CsCaPO₄ (space group P2₁/m) by HSE -> theoretical bandgap energy 6.66 eV
Ho₂NiSi (space group P2₁/m) by r²SCAN -> formation energy from the elements -0.69 eV per atom
KScTe₂ (101̄4) (space group R3̄m) by r²SCAN -> ionization potential (IP) 4.60 eV
FeOBr (space group Pmmn) by r2SCAN+U+rVV10 -> magnetic moment 0.00 μB per atom
CaGe₄O₉ (space group C2) by r²SCAN -> bulk modulus B0 127 GPa
AlGeO3 (space group P-31m) by r²SCAN -> theoretical V(dE_g/dV) -12.11 eV, hydrostatic pressure coefficient of Eg 85.0 meV per GPa, theoretical dE_g^dir/d ln V -12.11 eV
HfMnAl (space group Imma) by r²SCAN -> elastic shear modulus 87 GPa, E-modulus 207 GPa
Ni₂Ge₃O₈ (space group Cmce) by LDA+U -> spin-spiral twist rate from the generalised Bloch theorem 206 ° per nm
Mn₂CoGa (space group Fm3̄m) by r²SCAN -> bulk modulus B0 127 GPa
Ti₄Os₃Be (space group Im3̄m) by r²SCAN -> formation energy from the elements -0.66 eV per atom
Magnéli phase V₆O₁₁ by r2SCAN+U -> bulk modulus B0 198 GPa
orthorhombic FeSi₂, start: r²SCAN by G0W0 from r2SCAN -> min. Eg^dir (G0W0, r2SCAN start) 1.07 eV, difference between the direct and fundamental band gaps (G0W0 from r2SCAN) 0.05 eV; vs measured: smallest direct gap = 0.85 eV (β)